Computed values

rhombohedral LaAlO3 (space group R-3c), N on O's site next to a vacancy of Al, charge +2 | r2SCAN (remark: such values missed their lab check, which had only other elements) | initial-state ΔBE(La 3d) vs. defect-free crystal (single atom at r = 4.1 Å from defect center) 0.12 eV